DFT results

When a neutral vacant germanium site in Ba2 Ge4 Rh5 (space group Fmmm) (simulation box of 33 atoms) is calculated with PBEsol, the electronic DOS in a window of about ±0.4 eV centered on the Fermi energy is 0.395 states/eV per atom.
We ran r2SCAN+rVV10 on silicon on the antimony site in Ca1 Sb1 Sr1 (space group I4/mmm) (1-in-10 replacement) and found that its total spin moment per cell is 1 μB and its maximum atom-resolved spin moment is 0.027 μB.